Computed values

ordered Hf₀.₂₅Ti₀.₇₅Si₀.₇₅Ge₀.₂₅ in #6, Ta_Ti defect (site 3 of 3), 1 in every 12 substituted
functional: r2SCAN+D3(BJ)-ATM
D(E) averaged from about 0.4 eV below to about 0.4 eV above EF: 0.353 states/eV per atom

ordered TiTa₀.₅Nb₀.₅Si₄ in #6
functional: PBEsol
D(E) averaged from about 0.4 eV below to about 0.4 eV above EF: 0.402 states/eV per atom
energy of mixing ΔE_mix (reference states: TiNbSi₄ and TiTaSi₄, both in space group P21/m): -0.440 meV atom⁻¹

WTaS3Se in P3m1
functional: PBE
D(E) averaged from about 0.4 eV below to about 0.4 eV above EF: 0.357 states/eV per atom

ordered PtS₀.₂Se₁.₄Te₀.₄ in #8, Cl_Se defect (site 7 of 7), 7.14% Cl doping
functional: PBE+D3(BJ)
D(E) averaged from about 0.4 eV below to about 0.4 eV above EF: 0.310 states/eV per atom

Si₄GeC₃ in #215, V_Si⁰ defect, 32-atom supercell
functional: LDA
remark: doubtful
D(E) averaged from about 0.4 eV below to about 0.4 eV above EF: 0.140 states/eV per atom

NbMoSe4 in P-6m2, neutral Se vacancy (next to 3 Nb), 24-atom cell
functional: GFN1-xTB (tight binding)
D(E) averaged from about 0.4 eV below to about 0.4 eV above EF: 0.501 states/eV per atom

V2RuIrO8 in P2/m
functional: BLYP
D(E) averaged from about 0.4 eV below to about 0.4 eV above EF: 0.603 states/eV per atom
electron spin polarization in an energy window around EF: 3.51 %

Al₂InMgSi₂ in #31, Ge_Si defect (next to 4 Al, 2 In and 3 Mg), 1 in every 8 substituted
functional: BLYP
D(E) averaged from about 0.4 eV below to about 0.4 eV above EF: 0.325 states/eV per atom

WTaN₂ in #25, C_N defect (next to 6 Ta), 1 in every 12 substituted
functional: r2SCAN+D3(BJ)
D(E) averaged from about 0.4 eV below to about 0.4 eV above EF: 0.344 states/eV per atom

Cu₅W in #182
functional: PBEsol
D(E) averaged from about 0.4 eV below to about 0.4 eV above EF: 0.654 states/eV per atom
GH: 51.39 GPa
Hill-averaged Young's modulus: 141.6 GPa
c11: 286.4 GPa
c12: 178.6 GPa
c13: 123.7 GPa

Zr₂HfS₂Se₂Te₂ in #5, Sb_Zr defect (site 1 of 2), 1 in every 6 substituted
functional: r2SCAN+D3(BJ)
D(E) averaged from about 0.4 eV below to about 0.4 eV above EF: 0.197 states/eV per atom

Ni₃CoSi₈ in #47, As_Si defect (next to 4 Ni), 1 in every 16 substituted
functional: PBE
D(E) averaged from about 0.4 eV below to about 0.4 eV above EF: 0.232 states/eV per atom

ordered Ta₀.₅Nb₀.₅Al₅ in #149, Sn_Al defect (site 4 of 5), 2.5% Sn doping
functional: LDA
remark: doubtful
D(E) averaged from about 0.4 eV below to about 0.4 eV above EF: 0.426 states/eV per atom

NiPtCo₂Si₄ in #6
functional: MS2
D(E) averaged from about 0.4 eV below to about 0.4 eV above EF: 0.216 states/eV per atom

NbGe3 in Pm-3n, neutral Nb vacancy, 32-atom cell
functional: r2SCAN
D(E) averaged from about 0.4 eV below to about 0.4 eV above EF: 0.786 states/eV per atom

PbZn₃LaSi in #194
functional: PBEsol+D3(BJ)
remark: doubtful
D(E) averaged from about 0.4 eV below to about 0.4 eV above EF: 0.465 states/eV per atom

Co₇Zr₄Si₆ in #229, Si_Co⁰ defect (6-fold site), 34-atom supercell
functional: LDA
D(E) averaged from about 0.4 eV below to about 0.4 eV above EF: 0.653 states/eV per atom

W₃TiC₂N₂ in #156, Si_C defect (next to 6 W), 1 in every 8 substituted
functional: PBEsol
D(E) averaged from about 0.4 eV below to about 0.4 eV above EF: 0.347 states/eV per atom

ordered Sn₀.₁₂₅Ge₀.₈₇₅ in #160, Sn_Ge⁰ defect (site 6 of 7), 32-atom supercell
functional: r2SCAN
D(E) averaged from about 0.4 eV below to about 0.4 eV above EF: 0.046 states/eV per atom

Al₄CuRu in #166
functional: PBE
D(E) averaged from about 0.4 eV below to about 0.4 eV above EF: 0.386 states/eV per atom

Ni₂Pd in #164, V_Pd⁰ defect, 27-atom supercell
functional: PBE
D(E) averaged from about 0.4 eV below to about 0.4 eV above EF: 1.528 states/eV per atom
electron spin polarization in an energy window around EF: -65.70 %
net μ_spin per cell: 15.4 μ_B
largest atomic spin magnetic moment: 0.806 μ_B

Mo₆WC₇ in #187, substitutional vanadium on the molybdenum site (site 1 of 3), 16.7% V doping
functional: LDA
D(E) averaged from about 0.4 eV below to about 0.4 eV above EF: 0.326 states/eV per atom

ZrHf₃CN₃ in #160
functional: PBEsol
D(E) averaged from about 0.4 eV below to about 0.4 eV above EF: 0.271 states/eV per atom

ScHf5 in P-62m
functional: r2SCAN
D(E) averaged from about 0.4 eV below to about 0.4 eV above EF: 0.714 states/eV per atom